DFT results

An ultrathin sheet of Cu2HfSe3 in P21/m (1 monolayer) was studied in HSE06+D3(BJ), where its calculated electronic band gap equals 1.19 eV.